PBEsol ΔSCF on r2SCAN geometries predicts that Nb on Zr's site next to interstitial F in monoclinic ZrO2 (P21/c) (charge 0, atom: F with 4 Zr at 2.15 to 2.74 Å and 7 O at 2.30 to 2.73 Å, part of the defect) (remark: such values missed their lab check, which had only other elements) has a core-level F 1s binding-energy shift (relative to F on O's site at charge +1) of -1.86 eV.
HSE06 ΔSCF on r2SCAN+rVV10 geometries predicts that an F atom (in F3W; bonded to W, and to Si of the surface) of the adsorbed product of the step WF5* → WF4* + F* (earlier: WF6 dissociates at its bond to F) on bare (0001)-oriented β-Si$_3$N$_4$ surface (areal coverage of 0.67 per square nanometer) (remark: not checked against measurements; the surface is metastable, as it has a lower form; the product may have lower forms) has a core-level F 1s binding-energy shift (relative to F bonded to W in gaseous WF6) of -1.33 eV.
RPBE ΔSCF on r2SCAN+rVV10 geometries predicts that an F atom (bonded to C) of intact adsorbed CH2F2 on (0001) face of ruthenium with 25% of its hcp hollows filled by oxygen in a 2×2 superstructure (areal coverage of 0.99 per square nanometer) (remark: not checked against measurements) has a core-level F 1s binding-energy shift (relative to F bonded to C in gaseous CH2F2, after adding the adsorbate-free surface's work function) of -1.04 eV.
HSE06 ΔSCF on r2SCAN+rVV10 geometries gives an F atom (bonded to N; one of 3 alike) of intact adsorbed NF3 on monoclinic HfO$_2$(001) hydroxylated to 7.6 bridged OH groups/nm² (areal coverage of 0.95 per square nanometer) (remark: not checked against measurements; at best metastable, as a reacted form is lower; less sure, as electrons probably drifted into a level that the hole pulls down) a core-level F 1s binding-energy shift (relative to F bonded to N in gaseous NF3) of -1.03 eV.
r2SCAN ΔSCF on r2SCAN+rVV10 geometries gives an F atom (bonded to 2 W of the surface; one of 2 alike) of reacted hexafluorobutadiene (split into 3 × F (on W) and C4F3 (on W)) on pristine tungsten (110) substrate (areal coverage of 0.88 per square nanometer) (remark: not checked against measurements; other products may be lower) a core-level F 1s binding-energy shift (relative to F bonded to C in gaseous C4F6, a weighted mean over 6 such atoms, after adding the adsorbate-free surface's work function) of -5.19 eV, an initial-state part of the F 1s shift (relative to F bonded to C in gaseous C4F6, a weighted mean over 6 such atoms, after adding the adsorbate-free surface's work function) of -1.28 eV and a final-state (screening) part of the F 1s shift (relative to F bonded to C in gaseous C4F6, a weighted mean over 6 such atoms, after adding the adsorbate-free surface's work function) of -3.91 eV.
r2SCAN ΔSCF on r2SCAN+rVV10 geometries gives an F atom (in F6W; bonded to W, and to Al of the surface; one of 2 alike) of reacted WF6 (turned into F6OW (with O from the slab, on Al)) on AlN(10$\bar{1}$0) slab with each top Al terminated by a single OH and each top N by a single H (areal coverage of 1.08 per square nanometer) (remark: not checked against measurements; the surface is metastable, as it has a lower form; other products may be lower) a core-level F 1s binding-energy shift (relative to F bonded to W in gaseous WF6) of -2.85 eV, an initial-state part of the F 1s shift (relative to F bonded to W in gaseous WF6) of -1.78 eV and a final-state (screening) part of the F 1s shift (relative to F bonded to W in gaseous WF6) of -1.07 eV.
HSE06 ΔSCF on r2SCAN+rVV10 geometries predicts that an F atom (bonded to B, and to Ti of the surface) of intact adsorbed BF3 on clean anatase TiO$_2$(101) (areal coverage of 0.86 per square nanometer) (remark: not checked against measurements) has a core-level F 1s binding-energy shift (relative to F bonded to B in gaseous BF3) of -3.79 eV.
PBEsol ΔSCF on r2SCAN geometries gives the vacancy–F complex (V$_{\mathrm{O}}$–F$_{\mathrm{O}}$) in bromellite (BeO) (charge -1, atom: F with 3 Be at 1.62 to 1.75 Å, part of the defect) (remark: such values missed their lab check, which had only other elements) a core-level F 1s binding-energy shift (relative to F on O's site at charge +1) of -2.02 eV.
HSE06 ΔSCF on r2SCAN+rVV10 geometries gives an F atom (bonded to Ge of the surface; accepting an H bond from O) of reacted XeF2 (split into Xe (with no bond to the surface), F (on Ge) and F (on Si)) on Si$_{0.5}$Ge$_{0.5}$(100) with Si–OH and Ge–H on every dimer, alternating sides along the dimer row (areal coverage of 0.82 per square nanometer) (remark: not checked against measurements; one random arrangement of the alloy; other products may be lower) a core-level F 1s binding-energy shift (relative to F bonded to Xe in gaseous XeF2) of -2.35 eV.
all-electron r2SCAN ΔSCF on r2SCAN+rVV10 geometries gives an F atom (bonded to C; one of 3 alike) of gaseous trifluoromethane (CHF3) (free molecule) a core-level F 1s binding-energy shift (relative to F bonded to H in gaseous HF) of 0.25 eV.
r2SCAN ΔSCF on r2SCAN+rVV10 geometries gives an F atom (bonded to B; F-B 1.34 Å) of intact adsorbed BF3 on clean (110)-oriented GaAs surface (areal coverage of 0.74 per square nanometer) (remark: not checked against measurements) a core-level F 1s binding-energy shift (relative to F bonded to B in gaseous BF3) of -3.84 eV, an initial-state part of the F 1s shift (relative to F bonded to B in gaseous BF3) of -1.47 eV and a final-state (screening) part of the F 1s shift (relative to F bonded to B in gaseous BF3) of -2.37 eV.
PBEsol ΔSCF on r2SCAN+rVV10 geometries gives an F atom (in C5HF6O2, which has no bond to the surface; bonded to C; one of 6 alike) of reacted hexafluoroacetylacetone (enol) (split into C5HF6O2 (with no bond to the surface) and H (on N)) on amorphous Si$_2$N$_2$O with surface densities of 1.7 NH$_2$, 3.4 OH and 3.4 NH per nm² (areal coverage of 0.85 per square nanometer) (remark: not checked against measurements; one small patch, and a learned potential made the glass; the surface is metastable, as it has a lower form; other products may be lower) a core-level F 1s binding-energy shift (relative to F bonded to C in gaseous Hhfac, a mean over 6 such atoms) of -1.97 eV.
PBEsol ΔSCF on r2SCAN+rVV10 geometries gives an F atom (in ClF2; bonded to Cl; F-Cl 1.77 Å) of reacted ClF3 (split into ClF2HO (with OH from the slab, with no bond to the surface) and F (on Si)) on α-cristobalite SiO$_2$(101) surface with 4.9 single silanol groups per nm² (areal coverage of 0.61 per square nanometer) (remark: not checked against measurements; other products may be lower) a core-level F 1s binding-energy shift (relative to F bonded to Cl in gaseous ClF3, a mean over 3 such atoms) of -3.31 eV.
r2SCAN ΔSCF on r2SCAN+rVV10 geometries predicts that an F atom (bonded to Si of the surface; one of 3 alike) of reacted SF4 (split into FS (on Si) and 3 × F (on Si)) on bare Si(100), with buckled dimers (p(2×2)) (coverage 0.85 per nm²) (remark: not checked against measurements; other products may be lower) has a core-level F 1s binding-energy shift (relative to F bonded to S in gaseous SF4, a mean over 4 such atoms) of -3.55 eV, an initial-state part of the F 1s shift (relative to F bonded to S in gaseous SF4, a mean over 4 such atoms) of -1.51 eV and a final-state (screening) part of the F 1s shift (relative to F bonded to S in gaseous SF4, a mean over 4 such atoms) of -2.04 eV.
PBEsol ΔSCF on r2SCAN+rVV10 geometries gives an F atom (bonded to 2 Zn of the surface) of reacted ClF3 (split into ClF2 (on O and Zn) and F (on Zn)) on fluorinated wurtzite ZnO(10$\bar{1}$0) with 11.9 F per nm² (areal coverage of 0.75 per square nanometer) (remark: not checked against measurements; the surface is metastable, as it has a lower form; other products may be lower) a core-level F 1s binding-energy shift (relative to F bonded to Cl in gaseous ClF3, a mean over 3 such atoms) of -2.00 eV.
RPBE ΔSCF on r2SCAN+rVV10 geometries predicts that an F atom (bonded to B, and to Ta of the surface; one of 2 alike) of intact adsorbed BF3 on TaN(100) (cubic, clean, distorted) (areal coverage of 0.65 per square nanometer) (remark: not checked against measurements; the thin slab distorts; the surface is metastable, as it has a lower form; the slab is probably too thin, so it may be 0.4 eV off) has a core-level F 1s binding-energy shift (relative to F bonded to B in gaseous BF3, after adding the adsorbate-free surface's work function) of -4.53 eV.
HSE06 ΔSCF on r2SCAN+rVV10 geometries gives an F atom (bonded to Mo; F-Mo 1.86 Å) of intact adsorbed MoF6 on OH-terminated β-Ga$_2$O$_3$(010) with 5.8 terminal and 5.8 bridging hydroxyls per nm² (areal coverage of 0.73 per square nanometer) (remark: not checked against measurements; at best metastable, as a reacted form is lower; a bond of the surface opens; less sure, as electrons probably drifted into a level that the hole pulls down) a core-level F 1s binding-energy shift (relative to F bonded to Mo in gaseous MoF6) of -3.00 eV.
RPBE ΔSCF on r2SCAN+rVV10 geometries predicts that an F atom (bonded to 3 Ta of the surface; one of 5 alike) of reacted SF6 (split into FS (on Ta) and 5 × F (on Ta)) on pristine tantalum (110) substrate (areal coverage of 0.81 per square nanometer) (remark: not checked against measurements; other products may be lower) has a core-level F 1s binding-energy shift (relative to F bonded to S in gaseous SF6, after adding the adsorbate-free surface's work function) of -4.49 eV.
PBEsol ΔSCF on r2SCAN+rVV10 geometries predicts that an F atom (bonded to 2 Al of the surface; one of 2 alike) of the adsorbed product of the step WF5* → WF4* + F* (earlier: WF6 dissociates at its bond to F) on pristine aluminum (111) substrate (areal coverage of 0.91 per square nanometer) (remark: not checked against measurements; not fully relaxed in its magnetic state; may be in another magnetic state; the product may have lower forms) has a core-level F 1s binding-energy shift (relative to F bonded to W in gaseous WF6, after adding the adsorbate-free surface's work function) of -3.30 eV.
PBEsol ΔSCF on r2SCAN+rVV10 geometries predicts that an F atom (bonded to S; F-S 1.67 Å; one of 2 alike) of intact adsorbed SF4 on bare Ir(111) (coverage 0.98 per nm²) (remark: not checked against measurements; at best metastable, as a reacted form is lower) has a core-level F 1s binding-energy shift (relative to F bonded to S in gaseous SF4, F-S 1.66 Å, after adding the adsorbate-free surface's work function) of -2.48 eV.
HSE06 ΔSCF on r2SCAN geometries gives the vacancy–F complex (V$_{\mathrm{Sn}}$–F$_{\mathrm{O}}$) in alpha-SnO (P4/nmm) (charge -1, atom: F with 3 Sn at 2.27 to 2.34 Å and 4 O at 2.62 to 2.86 Å, part of the defect) (remark: such values missed their lab check, which had only other elements) a core-level F 1s binding-energy shift (relative to F on O's site at charge +1) of -0.80 eV.
RPBE ΔSCF on r2SCAN+rVV10 geometries gives an F atom (bonded to C; one of 4 alike) of intact adsorbed hexafluorobutadiene on bare TiN(100) (coverage 0.86 per nm²) (remark: not checked against measurements; partly dissociated, with a bond stretched by over 18%; at best metastable, as a reacted form is lower) a core-level F 1s binding-energy shift (relative to F bonded to C in gaseous C4F6, a mean over 4 such atoms, after adding the adsorbate-free surface's work function) of -4.64 eV.
HSE06 ΔSCF on r2SCAN+rVV10 geometries predicts that an F atom (bonded to In of the surface; accepting 2 H bonds from O) of reacted HF (split into F (on In) and H (on O)) on hydroxylated bixbyite In$_2$O$_3$(111) surface with 3.4 bridging OH groups per nm² (areal coverage of 0.56 per square nanometer) (remark: not checked against measurements; other products may be lower) has a core-level F 1s binding-energy shift (relative to F bonded to H in gaseous HF) of -6.60 eV.
CCSD(T) with a fixed core hole on r2SCAN+rVV10 geometries gives an F atom (bonded to S; F-S 1.56 Å; one of 2 alike) of gaseous sulfur tetrafluoride (SF4) (free molecule) a core-level F 1s binding-energy shift (relative to F bonded to H in gaseous HF) of 0.93 eV.
RPBE ΔSCF on r2SCAN+rVV10 geometries predicts that an F atom (bonded to 3 Co of the surface) of the adsorbed product of the step WF6 → WF5* + F* on pristine cobalt (0001) substrate (areal coverage of 1.19 per square nanometer) (remark: not checked against measurements; the product may have lower forms) has a core-level F 1s binding-energy shift (relative to F bonded to W in gaseous WF6, after adding the adsorbate-free surface's work function) of -4.60 eV.
HSE06 ΔSCF on r2SCAN geometries predicts that the vacancy–F complex (V$_{\mathrm{Hf}}$–F$_{\mathrm{O}}$) in zircon-type HfSiO$_4$ (charge -1, atom: F with 1 Si at 1.62 Å and 1 Hf at 2.43 Å, part of the defect) (remark: such values missed their lab check, which had only other elements) has a core-level F 1s binding-energy shift (relative to F on O's site at charge +1) of -1.79 eV.
PBEsol ΔSCF on r2SCAN+rVV10 geometries predicts that an F atom (bonded to I, and to Cu of the surface; F-I 2.01 Å, F-surface Cu 2.27 Å; one of 2 alike) of intact adsorbed IF5 on pristine copper (111) substrate (areal coverage of 1.14 per square nanometer) (remark: not checked against measurements; partly dissociated, with a bond stretched by over 18%) has a core-level F 1s binding-energy shift (relative to F bonded to I in gaseous IF5, a mean over 5 such atoms, after adding the adsorbate-free surface's work function) of -4.39 eV.
PBEsol ΔSCF on r2SCAN+rVV10 geometries gives an F atom (bonded to Ge of the surface; one of 2 alike) of the adsorbed product of the step WF5* → WF4* + F* (earlier: WF6 dissociates at its bond to F) on bare Ge(100), with buckled dimers (p(2×2)) (coverage 0.78 per nm²) (remark: not checked against measurements; the product may have lower forms; less sure, as electrons probably drifted into a level that the hole pulls down) a core-level F 1s binding-energy shift (relative to F bonded to W in gaseous WF6) of -4.79 eV.
r2SCAN ΔSCF on r2SCAN+rVV10 geometries gives an F atom (bonded to Si of the surface; one of 3 alike) of reacted ClF3 (split into Cl (on Si) and 3 × F (on Si)) on uncovered (111) face of CoSi$_2$ with a terminal silicon–cobalt–silicon trilayer (areal coverage of 0.91 per square nanometer) (remark: not checked against measurements; other products may be lower) a core-level F 1s binding-energy shift (relative to F bonded to Cl in gaseous ClF3, a mean over 3 such atoms, after adding the adsorbate-free surface's work function) of -2.87 eV, an initial-state part of the F 1s shift (relative to F bonded to Cl in gaseous ClF3, a mean over 3 such atoms, after adding the adsorbate-free surface's work function) of -1.03 eV and a final-state (screening) part of the F 1s shift (relative to F bonded to Cl in gaseous ClF3, a mean over 3 such atoms, after adding the adsorbate-free surface's work function) of -1.84 eV.